First-principles data

With r2SCAN+rVV10, we obtain for a nonpolar o-phase (Pbcn) Hf0.5Zr0.5O2 (110) film with 4 layers of metal ions and vacuum on both sides (indexed on a 5.0 × 5.7 × 5.2 Å cell, Hf and Zr in alternate planes, with 3 H2O taken up on each face per 39 Å² cell) (remark: not checked against measurements; it may have no barrier to the lower form; some molecules are loosely bound and turn easily; sensitive to the arrangement of H; only metastable) a magnitude of the vacuum-level step across the film of 0.56 eV and a Δ(E_vac − E_VBM) relative to the bare film (bulk VBM, mean of the two faces) of 0.25 eV.
With HSE06 on r2SCAN+rVV10 geometries, we obtain for a free-standing (112) slab of tetragonal (P42/nmc) HfO2 with 8 cation layers (indexed on a 3.6 × 3.6 × 5.2 Å cell, with 1 × (O added as a peroxide) on each face per 36 Å² cell) (remark: not checked against measurements) a magnitude of the vacuum-level step across the film of 0.00 eV.